{"compound": "vacancy on the Si site near the SiO2-on-4H-SiC(1-100) interface", "system": "site bonded to 3 C + 1 O, 4H-SiC region, 1.1 Å from interface 2", "method": "r2SCAN", "remark": "one site in one model; a metastable level in HSE06; the defect moves or rebonds away from this site; includes a wider rearrangement of the stack; its rebonding leaves an atom further out short of a bond; a broken-symmetry spin state; the same calculation in HSE06 missed its lab check", "(0/-1) charge transition level above the VBM of 4H-SiC [eV]": 1.52}